With a hydrogen-like model (on r²SCAN's band mass), we obtain for interstitial P in Sn3GeO8 (Immm) (remark: a hydrogen-like estimate) a defect donor level below the conduction band edge of 0.02 eV.